Computed values

* silicon, Rh interstitial (Rh_i), charge +1, spin 1, about Td symmetry, nucleus: Si with 4 Si at 2.33 to 2.35 Å, 4.82 Å from the atom with the most spin, mean of 4 alike: DD-PBE0 on HSE06 geometries (remark: the isotropic part lacks core polarization) isotropic HFCC of ²⁹Si 2.95 MHz, ²⁹Si anisotropic HFCC A_aniso (A∥ = A_iso + 2A_aniso) 0.23 MHz
* 3C-silicon carbide in No. 216, substitutional Ni on the Si site (Ni_Si), 3C polytype, charge +1, spin 1/2, about C3v symmetry, nucleus: Si with 4 C at 1.87 to 1.89 Å, 3.13 Å from the atom with the most spin, mean of 3 alike: r2SCAN on HSE06 geometries (remark: the isotropic part lacks core polarization) isotropic HFCC of ²⁹Si -12.2 MHz, ²⁹Si anisotropic HFCC A_aniso (A∥ = A_iso + 2A_aniso) -2.06 MHz
* beta-silicon nitride in No. 176, substitutional Pd on the Si site (Pd_Si), charge -3, spin 1/2, about C1 symmetry, nucleus: Si with 4 N at 1.65 to 1.77 Å, 3.22 Å from the atom with the most spin: r2SCAN on HSE06 geometries (remark: the isotropic part lacks core polarization) isotropic HFCC of ²⁹Si 8.23 MHz, ²⁹Si anisotropic HFCC A_aniso (A∥ = A_iso + 2A_aniso) -1.24 MHz
* α-quartz SiO2 in P3221, N on O's site next to Zr on Si's site, charge +2, spin 1/2, about C1 symmetry, nucleus: Si with 4 O at 1.58 to 1.74 Å, 2.74 Å from the atom with the most spin: DD-PBE0 on HSE06 geometries (remark: the isotropic part lacks core polarization) isotropic HFCC of ²⁹Si 6.07 MHz, ²⁹Si anisotropic HFCC A_aniso (A∥ = A_iso + 2A_aniso) -1.11 MHz
* zinc-blende SiGe, substitutional Zn on the Si site (Zn_Si), an ordered alloy, charge 0, spin 1, about C3v symmetry, nucleus: Si with 4 Ge at 2.39 to 2.41 Å, 4.68 Å from the atom with the most spin, mean of 3 alike: PBEsol on HSE06 geometries (remark: probably depends on the cell's size; the isotropic part lacks core polarization) isotropic HFCC of ²⁹Si -1.45 MHz, ²⁹Si anisotropic HFCC A_aniso (A∥ = A_iso + 2A_aniso) -0.93 MHz
* zircon-type hafnium silicate, substitutional Fe on the Hf site (Fe_Hf), charge -2, spin 2, about D2d symmetry, nucleus: Si with 4 O at 1.60 to 1.64 Å, 3.6 Å from the atom with the most spin, mean of 4 alike: r2SCAN on HSE06 geometries (remark: the isotropic part lacks core polarization) isotropic HFCC of ²⁹Si -2.86 MHz, ²⁹Si anisotropic HFCC A_aniso (A∥ = A_iso + 2A_aniso) -0.46 MHz